Simulation summary

orthorhombic titanium vanadium oxide (TiVO₄) (space group Pca2₁) was studied in mBEEF, where its maximum local spin moment equals 1.049 μB.
Within HISS, tetragonal nickel aluminum oxide (Ni₂AlO₄) (space group I4₁/amd) (remark: doubtful: the run may have ended in a false, metastable or unconverged electronic or spin state) is found to have a maximum local spin moment of 1.531 μB.
KGeVCl6 (space group P312) was studied in LDA, where its maximum local spin moment equals 1.829 μB.
A (010) slab of monoclinic magnesium vanadium oxide (Mg₅VO₆) (space group C2/m) (film thickness 4.5 Å) was studied in PBEsol, where its maximum local spin moment equals 1.429 μB.
The (11-20) surface of TlCdCrCl6 (space group P312) (13.0 Å film) was studied in EV93, where its maximum local spin moment equals 2.898 μB.
A cadmium substitutional on thallium in monoclinic sodium lanthanum thallium telluride (NaLa₂TlTe₄) (space group P2/m) (substituted fraction x = 1/4) was studied in r2SCAN+rVV10, where its maximum local spin moment equals 0.391 μB.
Within rVV10, a sheet of CrGe2F6 (space group P-1) (1 layer) is found to have a maximum local spin moment of 3.264 μB.
Within WC, Nb substituting for Si (site 2 of 2) in alpha-Si3N4 (space group P31c) (1 in 24) (remark: doubtful: differences from other cells or methods may come from unequal k-meshes, smearings or other settings) is found to have a maximum local spin moment of 0.674 μB.